r2SCAN ΔSCF gives an N atom (bonded to 6 Ti at 2.11 to 2.13 Å; 4.2 Å into the electrode from the electrode's outer plane) in a stack of TiN(001)–amorphous HfO2–TiN(001) junction (remark: atoms' shifts narrowly missed their lab check; one small model of the interface; the stack has a lower, rebuilt form) a core-level N 1s binding energy (from the Fermi level, calibrated to one measured line) of 397.13 eV and a core-level N 1s binding-energy shift (relative to the mean line inside the electrode) of 0.00 eV.
r2SCAN+rVV10 gives the reaction BH2* → BH* + H* (decomposition of an adsorbed fragment; the group's H moves to a surface Si atom that is three or more bonds from its site, and its B atom bonds to a surface Si atom that is two bonds from its site) at the two atoms of one dimer (Si-BH2 and Si-H) on Si(001)-2×1 surface with a single subsurface P atom beneath the reactive site, otherwise clean (2.36 nm² cell) (remark: this method missed its lab check on barriers; its electronic state is in doubt; the surface rearranged as it relaxed) an activation barrier of 1.24 eV and a reverse barrier of 1.10 eV.
B2GP-PLYP-D3(BJ)//ωB97X-D3(BJ) predicts that the gas-phase ion-pair formation e⁻ + Sb(vinyl)Cl2 → Sb(vinyl)Cl⁺ + Cl⁻ + e⁻ (remark: not checked against measurements) has a thermochemical threshold energy at 0 K of 7.53 eV.
HSE06-D3(BJ)//r2SCAN+rVV10 gives the reaction MoCl4* + H2 → MoHCl3* + HCl on wurtzite CoO(0001) with 5.7 bridging OH per nm² (a model of cobalt's native oxide), carrying the product of MoCl5 → MoCl4* + Cl* (1.40 nm² cell) (remark: not checked against measurements; other bonds change too; the precursor's own reaction is doubtful) a reaction energy (from the separated reactants to the adsorbed products) of -0.32 eV, a reaction energy (from the separated reactants to the separated products) of 0.68 eV and a desorption energy of the gaseous product of 1.00 eV.
r2SCAN+rVV10 gives tricarbonyl(2,3-dimethylbutadiene)ruthenium adsorbed on a full inhibitor layer of acetic acid (bound by AcOH + NH2* → C2H3O2* + NH3; 4.3 per nm²), less one molecule per cell, on NH2/NH-terminated amorphous Si3N4 (4.3 NH2/nm², 4.3 NH/nm²) (1.16 nm² cell) (remark: one patch of a glass that a learned potential made; the slab has a lower form) a shortest distance from the molecule's O to the surface's Si of 3.02 Å, a height of the precursor's Ru above the undisturbed layer's top heavy atom of 1.3 Å and a net Bader charge of the adsorbed molecule of -0.01 e.
transition-state theory on rev-vdW-DF2//r2SCAN+rVV10 gives the reaction O-H* + MoCp2H2 → O-MoH2(C5H5)* + CpH (MoCp2H2 = bis(cyclopentadienyl)dihydridomolybdenum) at a full inhibitor layer of acetylacetone (enol) (bound by Hacac + OH* → C5H7O2* + H2O; 3.6 per nm²), less one molecule per cell, on a-Al2O3 with an OH site density of 7.2 sites/nm² (1.11 nm² cell, gas at 10 Pa) (remark: not checked against measurements; an unconfirmed saddle; one patch of a glass that a learned potential made; the slab has a lower form; with estimated vibrations) a Arrhenius activation energy of the reaction from the adsorbed state (250 °C) of 2.48 eV, a log10 of the rate constant of the reaction from the adsorbed state in s⁻¹ (250 °C) of -11.6 and a log10 of the reaction probability per collision (250 °C) of -25.5.
transition-state theory on ωB97M(2)//PBE0-D3(BJ) gives the gas-phase reaction V(OEt)4 + NH3 → V(NH2)(OEt)3 + EtOH (remark: not checked against measurements; the barrier from the reactants' complex may be much higher) a log10 of the rate per molecule in s⁻¹ under 100 Pa of the co-reactant (200 °C) of -4.8, a log10 of the rate per molecule in s⁻¹ under 100 Pa of the co-reactant (300 °C) of -3.7 and a log10 of the rate per molecule in s⁻¹ under 100 Pa of the co-reactant (400 °C) of -2.8.
ωB97X-D3(BJ) predicts that the transition state of the gas-phase ligand exchange Ru(C2H5)Cp(CO)2 + SiH2Cl2 → RuHCp(CO)2 + SiHCl2CH2CH3 (singlet path) has a Ru-C distance (breaking bond) of 2.35 Å, a Ru-C Mayer bond order (breaking bond) of 0.41, a Si-H distance (breaking bond) of 1.89 Å, a Si-H Mayer bond order (breaking bond) of 0.26, a Ru-H distance (forming bond) of 1.61 Å and a Ru-H Mayer bond order (forming bond) of 0.63.
r2SCAN+rVV10 gives single Fe atom on freestanding 1H-MoTe2 monolayer with one Te vacancy in the top Te layer (remark: not checked against measurements; assumes that the spin changes freely) a barrier to pass through the sheet from where it lands (from above) of 2.89 eV and a barrier to pass through the sheet from where it lands (from below) of 0.13 eV.
r2SCAN with semicore states predicts that an In atom (bonded to 5 O at 2.06 to 2.31 Å) in amorphous In-Zn-O with In:Zn = 5:1 (defect-free, quenched sample 2) (remark: such values missed their lab check, which had only other elements; a learned potential made the glass) has a quadrupole coupling C_Q of ¹¹⁵In of 232 MHz.
r2SCAN gives an O atom (bonded to 3 Ga; 3.18 Å from the defect) at an O vacancy holding one H (charge +1; as H on metal; the missing O was bonded to 2 Ga and 1 Zn; nearest metals Zn at 1.9 Å, Ga at 2.1 Å, Ga at 2.2 Å, Ga at 3.2 Å and Zn at 3.2 Å) in amorphous Ga-Zn-O with Ga:Zn = 1:1 (remark: not checked against measurements; a learned potential made the glass; without the cell's charged background, about 0.2 eV higher per unit of positive charge; with the core hole its sign may differ) an initial-state O 1s binding-energy shift (relative to its element's mean in the defect-free film) of 0.09 eV and an initial-state O 1s binding-energy shift (relative to the same atom without the defect) of -0.16 eV.
PBE0-D3(BJ) gives the gas-phase reaction LaCp2(NEtMe) → LaCp2 + NEtMe (remark: not checked against measurements) a bond dissociation enthalpy at 298 K of 319.4 kJ/mol and a reaction entropy at 298 K and 1 bar of 175 J/(mol K).
r2SCAN-D4//PBE0-D3(BJ) predicts that the gas-phase reaction Lu(OMe)3 → Lu(OMe)2 + OMe (remark: not checked against measurements) has a bond dissociation enthalpy at 298 K of 420.9 kJ/mol.
LDA gives HfO2:La (Pca2₁, 6.25% cation-site substitution, 1.56% of O sites vacant for charge balance) ((111) film at -1% biaxial strain, one quasi-random Hf30La2O63 cell) (remark: not checked against measurements) a mean static permittivity (at fixed strain) of 21.5, a static permittivity normal to the film (at fixed strain) of 22.3, a mean optical permittivity of 5.14, a static permittivity along the long axis a (at fixed strain) of 19.4, a static permittivity along b (at fixed strain) of 23.0 and a static permittivity along the polar axis c (at fixed strain) of 22.1.
r2SCAN+rVV10 predicts that wurtzite Al0.67Sc0.33N with Ga on 8.33% of the cation sites ((0001) film at +1% biaxial strain, one quasi-random Al28Sc16Ga4N48 cell) has an effective coordination number of N of 3.8 and a mean bond length of N of 1.958 Å.
ωB97X-D3(BJ) predicts that gaseous Ge(OH)(dmamp) (name: (1-dimethylamino-2-methyl-2-propoxo)(hydroxo)germanium) has a Hirshfeld charge on the Ge atom of 0.23 e, a Hirshfeld charge on the hydroxo ligand of -0.23 e and a Hirshfeld charge on the 1-dimethylamino-2-methyl-2-propoxo ligand of 0.00 e.
rev-vdW-DF2 on r2SCAN+rVV10 geometries predicts that the reaction Si-C + NH3 → Si-NH2 + H-C of one molecule with one Si-C bond in hydrogenated amorphous silicon carbide (SiC:H) with 42% H (modelled as Si40C44H60) (at one 1.91 Å bond picked for a low transition state and for a low product, with the attacked Si bonded to 1 H and 3 C, and the leaving C to 1 H and 3 Si at angles of 101°, 103° and 131° to the bond) (remark: not checked against measurements; the glass is a bond-switching model) has an energy of the molecule beside the bond before it reacts (relative to the free gas and the empty glass) of 0.15 eV.
ωB97X-D3(BJ) gives gaseous MoCl⁻ (septet, anion of: molybdenum monochloride) (remark: a ground state's spin is unsure) a Hirshfeld charge on the Mo atom of -0.47 e, a Hirshfeld charge on the Cl atom of -0.53 e, a Hirshfeld spin population on the Mo atom of 5.85 and a Hirshfeld spin population on the Cl atom of 0.15.
transition-state theory on RPBE//r2SCAN+rVV10 predicts that the etch step CF4(g) → CF3 (on 3 Mo) + F (on 3 Mo) (CF4 breaking its C-F bond) on clean Mo(110) surface (1.12 nm² cell) (remark: not checked against measurements) has a log10 of the rate of crossing the barrier in s⁻¹ (from the gas at 1 Torr, per free site, 25 °C) of -20.9, a log10 of the rate of crossing the barrier in s⁻¹ (from the gas at 1 Torr, per free site, 250 °C) of -10.4 and a log10 of the rate of crossing the barrier in s⁻¹ (from the gas at 1 Torr, per free site, 600 °C) of -4.5.
rev-vdW-DF2 on r2SCAN+rVV10 geometries gives one CH4 molecule in hydrogenated silicon nitride glass (SiN:H, H atomic fraction 20%) represented by Si44N62H26 (at one cell's lowest site, centred 3.08 Å from the nearest atom of the undisturbed glass, closest contact H to H 2.53 Å) (remark: not checked against measurements; the glass is a bond-switching model) a solution energy (from the free gas, negative if bound) of -0.41 eV.
r2SCAN gives Y_In in bixbyite diindium trioxide (C2-symmetric In site, neutral) a displacement of Y from the lattice site of 0.00 Å.
r2SCAN-D4//ωB97X-D3(BJ) predicts that the dissociative ionization channel Pd(allyl)(g) + e⁻ → Pd⁺(g) + allyl(g) + 2 e⁻ (remark: not checked against measurements) has a thermochemical threshold energy at 0 K of 10.30 eV.
r2SCAN+rVV10 predicts that a surface Ru atom (bonded to 9 Ru, and to Cl of the adsorbate; 1.2 Å below the adsorbate-free surface's top heavy atom; one of 2 alike) beside intact adsorbed InCl3 on Ru(0001), with a quarter layer of O in hcp hollows (2×2) (coverage 0.99 per nm²) (remark: partly dissociated, with a bond stretched by over 18%; at best metastable, as a reacted form is lower) has a shortest bond length Ru-Ru of 2.58 Å, a longest bond length Ru-Ru of 2.72 Å and a bond length Ru-Cl (to the adsorbate) of 2.39 Å.
HSE06 on r2SCAN geometries predicts that a Ga atom (bonded to 4 O; 2.80 Å from the defect) at an O vacancy holding one H (charge -1; as H on metal; the missing O was bonded to 2 Ga and 2 Zn; nearest metals Ga at 1.8 Å, Zn at 2.5 Å, Ga at 2.9 Å, In at 3.3 Å and Zn at 3.5 Å) in amorphous InGaZnO4 with a low mass density of 5.24 g cm⁻³ (remark: such values missed their lab check; a learned potential made the glass; it may ionize in a larger cell; metals trap two of the electrons, and in HSE06 such forms are almost never as stable as charge +1; includes a lasting rearrangement of the glass) has a quadrupole coupling C_Q of ⁷¹Ga of 31.5 MHz.